Task: estimate the PET-OMat-S (machine-learned potential) result for Ti3WAl2 intermetallic [P4/mmm] (remark: without LO-TO splitting).
Answer: top zone-centre optical mode 312 cm-1

Q: What does PBEsol give for ordered Ta0.5Nb0.5Pt2 [P-3m1] (remark: without LO-TO splitting)?
A: The top zone-centre optical mode is 295 cm-1.

Q: What does MACE-MPA-0 (machine-learned potential) give for ScTiCu4Ga2 intermetallic [P4/mmm] (remark: without LO-TO splitting)?
A: The top zone-centre optical mode is 240 cm-1.

Q: What does rVV10 give for the lead nickel bromide PbNi2Br6 [P-31m] (remark: without LO-TO splitting)?
A: The top zone-centre optical mode is 179 cm-1.